Formula; Symmetry; Theory; Result
Zr2MoIn; No. 123; DFT (r2SCAN); "density 7.98 g/cc; ΔE vs. competing phases 9 meV/atom; cohesive energy per atom 5.13 eV atom⁻¹; DOS at EF 0.55 per eV per atom"
Sr2PdSn6; No. 64; DFT (PBEsol); "density 6.64 g/cc; ΔE vs. competing phases 22 meV/atom; DOS at EF 0.33 per eV per atom"
Zr2CdIn3; Cmmm; DFT (r2SCAN); "density 8.10 g/cc; ΔE vs. competing phases -9 meV/atom; cohesive energy per atom 3.66 eV atom⁻¹; DOS at EF 0.39 per eV per atom"
MgB2O4; No. 15; DFT (r2SCAN); "density 3.33 g/cc; ΔE vs. competing phases 34 meV/atom; cohesive energy per atom 6.36 eV atom⁻¹"
La2AlSb4; No. 115; r²SCAN+rVV10; "density 6.40 g/cc; ΔE vs. competing phases 31 meV/atom; cohesive energy per atom 4.26 eV atom⁻¹; DOS at EF 0.26 per eV per atom"
BaCuScS3; No. 63; DFT (r2SCAN); "density 4.43 g/cc; ΔE vs. competing phases -67 meV/atom; cohesive energy per atom 5.03 eV atom⁻¹"
Zr2Fe3Ga; No. 194; DFT (r2SCAN); "density 7.65 g/cc; ΔE vs. competing phases 17 meV/atom; cohesive energy per atom 5.03 eV atom⁻¹; DOS at EF 0.80 per eV per atom"
Be2Sn2AsP3; No. 5; DFT (r2SCAN); "density 4.29 g/cc; ΔE vs. competing phases 6 meV/atom; cohesive energy per atom 3.67 eV atom⁻¹"